First-principles data

LC-ωPBE-D3(BJ)/SMD//B3LYP-D4 run on aqueous reaction B(NH2)2(NHB(NH2)2) + H3PO4 → B(NH2)3 + P(O)(OH)2(OB(NH2)2), 1 M undissociated species in pure water, implicit solvent only (remark: checked against only a few measurements) finished: free energy of reaction ΔG_r (T = 25 °C) = -51.7 kJ/mol
ωB97X-D3(BJ) run on the reactant complex of the gas-phase oxidative addition IrCl3 + Si2H6 → Ir(SiH3)2Cl3, triplet finished: molar entropy at 298 K and 1 bar referenced to the isolated reactants = -172.1 J/(mol K), d(Ir–H) of the additional bond between the reactants = 1.72 Å, MBO of the extra Ir–H bond between the two reactants = 0.42, net charge of the first reactant fragment from Hirshfeld population analysis = -0.31 e, total spin population on the atoms of the first reactant = 1.63
r2SCAN meta-GGA run on amorphous oxide with a metal composition of In:Ga:Zn = 1:4:1, Zn atom (bonded to 4 O; 3.58 Å from the defect) at an O vacancy holding one H (charge +1; as H on metal; the missing O was bonded to 1 In, 1 Ga and 1 Zn; nearest metals Ga at 1.9 Å, In at 2.1 Å, Zn at 2.2 Å, Ga at 3.5 Å and Zn at 3.6 Å) (remark: not checked against measurements; a learned potential made the glass; without the cell's charged background, about 0.2 eV higher per unit of positive charge; with the core hole its sign may differ) finished: initial-state Zn 1s binding energy relative to the average for zinc in the defect-free film = 0.12 eV, initial-state ΔBE(Zn 1s) vs. the same atom without the defect = 0.04 eV
HSE06 hybrid DFT run on 4H-carborundum, N_{C}-V_{Si} complex, hexagonal C site plus cubic (k) Si site, M(q = -1) = 2 μ_B, M(q = -2) = 1 μ_B (remark: such energies were too low in their lab check) finished: E_em^vert (e⁻ capture, initial q = -1) = 0.51 eV, vertical defect-to-conduction-band transition energy, initial charge -2 = 1.16 eV, vertical photoluminescence energy for hole capture at charge -2 = 1.98 eV, vertical optical ionization energy, hole to the valence band, initial charge state -1 = 2.63 eV
HSE06 ΔSCF on r2SCAN+rVV10 geometries run on ZnO(10-10) (wurtzite), fluorinated, 11.9 F per square nanometre, F atom (in C5HF6O2; bonded to C; one of 6 alike) of reacted hexafluoroacetylacetone (enol) (split into C5HF6O2 (on Zn) and H (on O)), θ = 0.75 nm⁻² (remark: its lab check passed, but had no case like this; the surface is metastable, as it has a lower form; other products may be lower) finished: E_B(F 1s) (adsorbate-free surface E_vac = 0, calibrated to one experimental line) = 694.13 eV
RPBE-D3//r2SCAN+rVV10 run on N adatom on a bare NiO(100) slab, θ = 0.73 nm⁻² (remark: not checked against measurements; no Hubbard U; a bond of the surface opens) finished: binding energy to the surface (negative if bound) = -3.20 eV, adsorption energy E_ads, with ½ E(N2) as the adsorbate reference = 1.86 eV
LAK on r2SCAN geometries run on glassy InGaZnO4, H atom (neighbours Ga at 1.59 Å (which has 3 O), Zn at 1.88 Å (3 O); nearest O at 2.64 and 2.76 Å) at an O vacancy with one H 3.5 Å away (charge 0; as H on metal; the missing O was bonded to 1 In, 1 Ga and 2 Zn; the metals nearest to the vacant site are Zn at 1.6 Å, Ga at 2.1 Å, Zn at 2.2 Å, Zn at 2.2 Å and Zn at 3.6 Å) (remark: a learned potential made the glass; this form is never the stable one in HSE06) finished: site-projected s spin magnetisation (PAW sphere) = 0.001 electrons
r2SCAN on r2SCAN+rVV10 geometries run on bare (0001) face of beta-Si3N4, I atom (bonded to Si of the surface) of reacted SiH2I2 (split into H2ISi (on N and Si) and I (on Si)), θ = 0.67 nm⁻² (remark: the surface is metastable, as it has a lower form; other products may be lower) finished: ground-state Bader charge of I = -0.54 e, Bader charge on I in the core-hole state, including the charge of the hole = 0.11 e, increase in the adsorbate's Bader electron population with the core hole (an overestimate of the charge transfer) = 0.32
LAK on r2SCAN geometries run on a-InZnO (In:Zn = 5:1), O atom (bonded to 4 In at 2.10 to 2.34 Å), no defects, quench #6 (remark: such values missed their lab check; a learned potential made the glass) finished: ¹⁷O quadrupolar coupling constant C_Q = -2.02 MHz
r2SCAN meta-GGA run on polar Pca2₁ phase of Hf0.5Zr0.5O2 with 3.12 cat.% La and F on 1.56% of anion sites, σ = 0, one Zr16Hf15LaO63F SQS supercell, coherent polarization reversal with polar/spacer layer exchange (remark: the same calculation in r2SCAN+rVV10 missed its lab check; another path to the same state is lower; real films switch at far lower fields) finished: forward intrinsic coercive field (maximum-slope estimate from the switching path) = 11.8 MV/cm, intrinsic coercive field from max. dE/dP along the path, backward switching = 10.0 MV/cm
RPBE ΔSCF on r2SCAN+rVV10 geometries run on clean (110) surface of molybdenum, Br atom (bonded to Ti, and to 2 Mo of the surface; one of 2 alike) of intact adsorbed TiBr4, θ = 0.89 nm⁻² (remark: its lab check passed, but had no case like this; partly dissociated, with a bond stretched by over 18%; at best metastable, as a reacted form is lower) finished: E_B(Br 3d5/2) (E_F = 0, calibrated to one experimental line) = 69.77 eV
transition-state theory on r2SCAN+rVV10 run on isolated Bi_ad on Cl:Si(100)-(2×1) (one Si–Cl bond per dimer atom) (remark: this method missed its lab check on barriers; the adatom is metastable, as it's lower once it enters or rearranges the surface; only a scale, as the barrier is under 3 kT) finished: k_hop per path along the easiest direction (T = 25 °C) = 9.2e+10 s⁻¹, k_hop per path along the easiest direction (T = 100 °C) = 1.2e+11 s⁻¹, k_hop per path along the easiest direction (T = 250 °C) = 1.7e+11 s⁻¹, k_hop per path along the easiest direction (T = 400 °C) = 2e+11 s⁻¹
HSE06 ΔSCF on r2SCAN+rVV10 geometries run on (101) surface of α-cristobalite SiO2 with a single-silanol density of 4.9 nm⁻², Si atom (in C3H9O2Si; bonded to 2 O and C, and to O of the surface) of the adsorbed product of the step O-H* + SiMe(OMe)3 → O-SiMe(OMe)2* + MeOH, θ = 0.61 nm⁻² (remark: its lab check passed, but had no case like this; the product may have lower forms) finished: E_B(Si 2p3/2) (adsorbate-free surface E_vac = 0, calibrated to one experimental line) = 108.19 eV, Si 2p3/2 chemical shift referenced to the substrate's own Si 2p3/2 line = -0.50 eV
PBEsol on HSE06 geometries run on hexagonal lanthanum(III) oxide, C_{O} center, charge 0, spin 1, on the O site with 6 La at a mean 2.73 Å, about C2h symmetry, nucleus: La with 6 O at 2.34 to 2.74 Å and 1 C at 2.80 Å, 2.8 Å from the atom with the most spin, mean of 2 alike finished: spin-up minus spin-down electron count in the atom's Voronoi cell = 0.024 electrons
rev-vdW-DF2 run on solid Eu(C4H14NSi2)3(thf)2 (C4H14NSi2 has SMILES C[SiH](C)[N-][SiH](C)C), molecular crystal, space group P21/c, 4 formula units per primitive cell (remark: this method missed its lab check on differences between like compounds; this functional's sublimation energies depend on the pseudopotentials) finished: E_sub (no ZPE or thermal corrections) = 172.4 kJ/mol, enthalpy of sublimation at 298 K, estimated as the static sublimation energy minus 2RT = 167.4 kJ/mol, rigid-molecule static sublimation energy (in-crystal molecular geometry) = 179.1 kJ/mol, negative of the monomer deformation energy in the crystal (−E_def) = -6.7 kJ/mol
DD-r2SCAN run on wurtzite gallium(III) nitride (space group P6_3mc, no. 186), Fe_{Ga}-V_{N} complex, most stable configuration of each charge state (remark: not checked against measurements) finished: P_min (q = 0), lowest principal value of the elastic dipole tensor P_ij (P > 0 for expansion) = -4.6 eV, middle principal value of the elastic dipole tensor P_ij at q = 0 (positive = expands the crystal) = -1.6 eV, highest principal component of the elastic dipole tensor, P_max (charge state 0, positive for expansion of the host) = -1.5 eV
r2SCAN meta-GGA run on amorphous In-Zn oxide (In:Zn = 2:1), O atom (bonded to 3 In and 2 Zn; 2.79 Å from the defect) at an O vacancy (charge +2; the missing O was bonded to 3 In; nearest metals In at 1.9 Å, In at 2.2 Å, In at 2.5 Å, In at 3.0 Å and In at 3.2 Å) (remark: such values missed their lab check; a learned potential made the glass) finished: ¹⁷O quadrupolar coupling constant C_Q = -2.17 MHz, asymmetry parameter of the nuclear quadrupole interaction = 0.78
rev-vdW-DF2 run on step Al(CH3)2* + CuCl* → Al(CH3)2Cl* + Cu* on θ-CuAl2(101) terminated by Al/Cu (remark: the saddle is only one stage's, and another may be higher; DFT didn't follow the whole path) finished: copper-chlorine distance in the activated complex (bond being broken) = 2.88 Å, Al-Cl bond length in the transition state (forming bond) = 2.55 Å, ν‡ (magnitude of the imaginary frequency, fixed slab) = 41 cm⁻¹, q_Bader(ads) at the TS = -1.07 e, zero-point energy contribution to the forward activation barrier = 0.01 eV
harmonic transition-state theory on optB88-vdW//rev-vdW-DF2 run on dissociation of adsorbed CH3OH into adsorbed CH3O and H on Ru(10-15) with 1.8 preadsorbed Cp ligands per nm², in-plane cell area 1.69 nm² (remark: the same calculation in rev-vdW-DF2 missed its lab check on clean surfaces' barriers; any barrier to entering the layer is left out) finished: log10(reaction probability per collision from the gas) at 300 °C, site blocking by the layer ignored = -0.2
harmonic transition-state theory on RPBE//rev-vdW-DF2 run on decomposition of adsorbed Ni(CH3CH(CH3)NC(CH3)NC(CH3)CH3) to an adsorbed Ni atom and adsorbed CH3CH(CH3)NC(CH3)NC(CH3)CH3 on the Al-terminated (10-11) surface of Ni2Al3 (remark: the barrier may be far too high, as the top wasn't joined to the reactant; no saddle, as the path falls straight to the products) finished: log10 of the rate constant of the forward reaction in s⁻¹ at 200 °C = 6.1, log10 of the rate constant of the forward reaction in s⁻¹ at 300 °C = 7.1, log10 of the rate constant of the forward reaction in s⁻¹ at 400 °C = 7.8, log10 k_b (s⁻¹ per site, unit coverages) at 300 °C = 7.4
PBEsol ΔSCF on r2SCAN+rVV10 geometries run on OH-terminated amorphous Al2O3 (7.2 OH nm⁻²), C atom (in a molecule with no bond to the surface; bonded to 2 H and 2 C; one of 2 alike) of intact adsorbed (benzene)(1,3-cyclohexadiene)ruthenium, θ = 0.90 nm⁻² (remark: not checked against measurements; one small patch, and a learned potential made the glass; the surface is metastable, as it has a lower form) finished: core-level C 1s binding-energy shift (relative to C bonded to 2 H and 2 C in gaseous Ru(C6H6)(chd)) = -0.52 eV
r2SCAN meta-GGA run on amorphous oxide with a metal composition of In:Ga:Zn = 2:3:1, O atom (of a hydroxyl; neighbours Ga at 2.03 Å (which has 6 O), Zn at 2.12 Å (5 O), In at 2.20 Å (6 O); H at 1.008 Å; 1.01 Å from the defect) at interstitial H (charge -1; as a hydroxyl; nearest metals Zn at 2.3 Å, Zn at 2.4 Å, In at 2.6 Å, Ga at 2.6 Å and Ga at 2.7 Å) (remark: not checked against measurements; a learned potential made the glass; metals trap two of the electrons, and in HSE06 such forms are almost never as stable as charge +1; includes a lasting rearrangement of the glass; without the cell's charged background, about 0.2 eV higher per unit of positive charge; with the core hole its sign may differ) finished: initial-state O 1s binding energy relative to the average for oxygen in the defect-free film = 0.21 eV, initial-state ΔBE(O 1s) vs. the same atom without the defect = 0.78 eV
HISS run on α-germanium, In_{Ge}-In_{Ge} complex, net magnetization 0 μB (q = 0), 1 μB (q = -1) (remark: the pair isn't bound at some charges; this method missed its lab check) finished: acceptor level (0/-) above E_v = 0.38 eV, acceptor level (0/-) below E_c = 0.68 eV
RPBE run on GB diffusion of Cu in the Σ5 (210)[001] symmetric tilt GB of fcc Rh (remark: the same calculation in r2SCAN missed its lab check) finished: sum of migration energy along [001] and any defect formation energy = 1.53 eV, sum of migration energy along [1-20] and any defect formation energy = 1.91 eV, change in diffusion activation energy from bulk to boundary (direction of lowest activation energy) = -1.68 eV, activation enthalpy of s·δ·D_gb relative to volume diffusion, lowest-energy direction = -1.87 eV